beta-Si3N4 [P63/m], interstitial Ta, charge +3, spin 1, about S6 symmetry, nucleus: N with 3 Si at 1.78 to 1.80 Å and 1 Ta at 2.34 Å, 2.34 Å from the atom with the most spin, mean of 6 alike | DD-PBE0 on HSE06 geometries | isotropic part of the nitrogen-14 hyperfine tensor: -1.04 MHz | dipolar hyperfine coupling T of ¹⁴N (A∥ = A_iso + 2T): -0.37 MHz | ¹⁴N nuclear quadrupole coupling constant: -0.90 MHz | N↑ − N↓ in the atom's Voronoi cell: 0.027 electrons